Simulation summary

At the RPBE level, SrPbTi2O6 (I-42m) (remark: doubtful: the cell and its end members may not have kept one structure) shows an energy of mixing from SrTiO3 and PbTiO3 in the I4/mcm structure of -0.621 meV/atom.